{"compound": "Sc2BiSbO6", "space_group": "R3", "method": "B3LYP", "theoretical smallest direct gap [eV]": 4.826}
{"compound": "HfMoS2Te2", "space_group": "P3m1", "method": "SCAN", "remark": "doubtful: it includes the strain energy of another functional's geometry", "energy of formation [eV per atom]": -0.8}
{"compound": "ZnHg₂Mg₂Se₅", "space_group": "Imm2, orthorhombic", "method": "r2SCAN", "volume [Å³ per atom]": 27}
{"compound": "Ge3S4Te2", "space_group": "P3m1", "method": "HSE06+D3(BJ)", "density of states within about 0.2 eV of the Fermi level [states/eV per atom]": 0.364}
{"compound": "nickel germanate", "space_group": "Fd-3m, cubic", "system": "-1.5% uniaxial deformation along [110]", "method": "PBEsol+U", "largest spin moment on one atom [μB]": 1.728, "measured": "unstrained Ni2GeO4 (spinel, Fd-3m): ordered moment 2.2 μB (for Ni, neutron diffraction)"}
{"compound": "NiCoSi₂", "space_group": "P2₁, monoclinic", "method": "r2SCAN", "mean distance from the Ni site to its 13 nearest neighbours [Å]": 2.529}
{"compound": "Ag₃Ca₂BaO₆", "space_group": "C2/m, monoclinic", "system": "keeping the BaSr₂Ag₃O₆ lattice", "method": "r2SCAN", "density of states within about 0.4 eV of the Fermi level [states/eV per atom]": 0.163}
{"compound": "TiIr", "space_group": "P4/mmm", "system": "-2.4% uniaxial strain along [001], other dimensions held", "method": "HSE06", "remark": "doubtful", "energy relative to the unstrained cell [meV/atom]": 10.06}
{"compound": "Al₂In₃P₄As", "space_group": "R3m, rhombohedral", "method": "HSE06", "remark": "doubtful: it includes the strain energy of another functional's geometry", "energy of formation [eV per atom]": -0.5}
{"compound": "Sc₃Se₂S₂", "space_group": "C2/m, monoclinic", "method": "LDA", "density of states within about 0.2 eV of the Fermi level [states/eV per atom]": 0.469}
{"compound": "SnGaLaCa", "space_group": "Amm2, orthorhombic", "method": "r2SCAN", "energy of formation [eV per atom]": -0.8}
{"compound": "Al₅GaSbAs₅", "space_group": "Pmm2, orthorhombic", "method": "PBEsol+D3(BJ)", "remark": "doubtful", "hole mass (harmonic mean over directions) [m_e]": 0.222}
{"compound": "MgMoN2", "space_group": "P-6m2", "method": "rSCAN", "density of states within about 0.4 eV of the Fermi level [states/eV per atom]": 0.371}
{"compound": "Ni₂PdCu₃Fe₆", "space_group": "P4/mmm, tetragonal", "system": "biaxial ε∥ = -0.75%, (001) plane", "method": "PET-OMat-S (machine-learned potential)", "energy relative to the unstrained cell [meV/atom]": 0.848, "mean in-plane stress, positive in tension [GPa]": -1.513}
{"compound": "NbZr₂HfS₈", "space_group": "I4/mmm, tetragonal", "method": "MACE-MPA-0 (machine-learned potential)", "lowest optical phonon at the zone centre (negative if imaginary) [cm⁻¹]": -87.16}
{"compound": "BeTe", "space_group": "F-43m", "system": "+2.4% uniaxial strain along [110]", "method": "HSE06", "mean electron mass [electron masses]": 0.36}
{"compound": "NiNbGe", "space_group": "P4/nmm, tetragonal", "method": "MACE-MPA-0 (machine-learned potential)", "energy of formation [eV per atom]": -0.5}
{"compound": "MoRb₄S₄", "space_group": "P-43m, cubic", "system": "[110]–[001] shear strain: +3.6%", "method": "HSE06@PBE", "net moment [μB per atom]": 0.2}
{"compound": "VSr₂O₃", "space_group": "C2/m, monoclinic", "method": "HSE06", "theoretical band gap [eV]": 2.4}
{"compound": "Pt₃VS₈", "space_group": "C2/m, monoclinic", "method": "r²SCAN+rVV10", "volume [Å³ per atom]": 18}
{"compound": "ZrNaPO₅", "space_group": "C2/c, monoclinic", "system": "biaxially strained by +3.6% in the (001) plane, cell otherwise fixed", "method": "r2SCAN", "remark": "doubtful", "hole mass (harmonic mean over directions) [m_e]": 0.897}
{"compound": "WMo3N4", "space_group": "C2/m", "system": "+2% uniaxial strain along [001]", "method": "r2SCAN", "density of states within about 0.2 eV of the Fermi level [states/eV per atom]": 0.403, "energy relative to the unstrained cell [meV/atom]": 5.541, "uniaxial stress, positive in tension [GPa]": 9.053}
{"compound": "Ge₂Bi₂Se₅", "system": "nanosheet", "method": "HSE06", "mean electron mass [electron masses]": 0.13}
{"compound": "CuRu₂Hf", "space_group": "P4/mmm, tetragonal", "system": "pressure: 12 GPa", "method": "HSE06", "theoretical band gap [eV]": 0.0}
{"compound": "LaRbO₂", "space_group": "R-3m, rhombohedral", "method": "rMGGAC", "theoretical smallest direct gap [eV]": 4.043}
{"compound": "Ga₅InAg", "space_group": "P4/mmm, tetragonal", "system": "biaxial ε∥ = +2.4%, (110) plane", "method": "HSEsol+SOC", "density of states within about 0.2 eV of the Fermi level [states/eV per atom]": 0.260, "mean in-plane stress, positive in tension [GPa]": 1.644}
{"compound": "PdGaBr6", "space_group": "P-1", "method": "PET-MAD-S 1.6 (machine-learned potential)", "remark": "doubtful", "lowest optical phonon at the zone centre (negative if imaginary) [cm⁻¹]": 45.06}
{"compound": "cesium sodium scandium chloride double perovskite", "space_group": "Fm-3m, cubic", "system": "biaxially strained by +2% in the (001) plane, cell otherwise fixed", "method": "HSE06", "theoretical smallest direct gap [eV]": 5.545, "energy relative to the unstrained cell [meV/atom]": 3.288, "mean in-plane stress, positive in tension [GPa]": 0.820}
{"compound": "C₆H₂₀Cl₂N₂O₁₀", "space_group": "C2/c, monoclinic", "system": "pressure: 6 GPa", "method": "rVV10", "longest distance from Cl to its first shell of neighbours [Å]": 1.479, "change in volume [%]": -15.29}
{"compound": "Ca8BiAsTe4Br2", "space_group": "C222", "method": "PET-OMat-S (machine-learned potential)", "energy of formation [eV per atom]": -1.5}
{"compound": "Fe₁₅Pt", "space_group": "Pm-3m, cubic", "method": "r2SCAN", "net moment [μB per atom]": 2.5}
{"compound": "V₃CrP₄", "space_group": "Pm, monoclinic", "system": "biaxial ε∥ = -1%, (001) plane", "method": "HSE06", "theoretical band gap [eV]": 0.0}